Simulation summary

## Rb3Mg2SnCl9 (#164)
HSE06 results
calculated bandgap: 4.03 eV